With EV93, we obtain for Co4PtNi2 (R3m) a net spin moment of 1.2 μB per atom. Calculations on PuNiC2 (Amm2, no. 38) with vdW-DF-cx+SOC yield a net spin moment of 1.2 μB per atom. With DFT-r2SCAN, we obtain for IrCo (I41/amd) a net spin moment of 0.8 μB per atom. Calculations on WCo3 (I4/mmm, no. 139) with DFT-PBEsol yield a net spin moment of 0.1 μB per atom. With DFT-PBEsol, we obtain for Ru4IrRhCo8 (Pm, no. 6) a net spin moment of 0.8 μB per atom. With r²SCAN+D3(BJ), we obtain for a freestanding sheet of Hf2VS4Te2 (C2/m, no. 12) (2-layer-thick film) a net spin moment of 0.2 μB per atom. Calculations on the Pb2TaRuO6(11-20) surface (R-3, no. 148) (film 11.3 angstroms in thickness) with r²SCAN+rVV10 yield a net spin moment of 0.1 μB per atom. Calculations on the (0001) surface of VSn2 (P6222) (7.3 Å film) with DFT-PBEsol yield a net spin moment of 0.7 μB per atom. Calculations on a sheet of NiPSe3 (R-3) (1 layer) with HSE06+D3 (remark: not the ground state) yield a net spin moment of 0.4 μB per atom. Calculations on the Ti2Mn3Si(10-10) surface (P63/mmc, no. 194) (film 8.2 angstroms in thickness) with DFT-PBEsol yield a net spin moment of 0.3 μB per atom. Calculations on TlCdCrCl6 (P312, no. 149) with DFT-PBEsol yield a net spin moment of 0.3 μB per atom. Calculations on the V2CoNi2Si4(11-20) surface (P3m1, no. 156) (film 5.6 angstroms in thickness) with DFT-r2SCAN (remark: doubtful) yield a net spin moment of 0.1 μB per atom. Calculations on the Ti4FePd3(110) surface (P4/mmm, no. 123) (film 4.0 angstroms in thickness) with DFT-PBEsol yield a net spin moment of 0.3 μB per atom. With MS-B86bl, we obtain for a slab cut parallel to the (100) plane of Rb3NiO2 (ca. 9 Å thick, outermost rubidium exchanged for cesium) a net spin moment of 0.2 μB per atom. Calculations on a slab cut parallel to the (10-10) plane of MnNi5 (~7 Å thick ({11-20} of the parent hexagonal lattice)) with HISS yield a net spin moment of 1.4 μB per atom. Calculations on the Co2Pd2Ni(110) surface (I4mm, no. 107) (film 5.5 angstroms in thickness) with DFT-HSE06 yield a net spin moment of 1.1 μB per atom. Calculations on Ba4CrCuF12 (C2/m, no. 12) with DFT-HSE06 yield a net spin moment of 0.2 μB per atom. With optB86b-vdW, we obtain for a slab cut parallel to the (100) plane of FePtNi (≈8-Å-thick layer with the outermost Fe substituted by Pd, indices in the ordered crystal's lattice basis) a net spin moment of 0.9 μB per atom. With DFT-HSE06, we obtain for the VAu8(001) surface (I4/mmm, no. 139) (film 8.0 angstroms in thickness) (remark: not the ground state) a net spin moment of 0.3 μB per atom. With DFT-HSE06, we obtain for CoTeMoO6 (P21212, no. 18) (remark: not the ground state) a net spin moment of 0.3 μB per atom. With PBEsol+SOC, we obtain for Co3Ag (Pmmn, no. 59) a net spin moment of 1.3 μB per atom. Calculations on the KRhF6(11-20) surface (R-3m, no. 166) (film 11.3 angstroms in thickness) with DFT-r2SCAN yield a net spin moment of 0.2 μB per atom. Calculations on the Ru2CoNi(11-20) surface (R-3m, no. 166) (film 6.5 angstroms in thickness) with DFT-PBEsol yield a net spin moment of 0.5 μB per atom. Calculations on Ni2AsPO8 (Imm2, no. 44) with DFT-HSE06 yield a net spin moment of 0.2 μB per atom.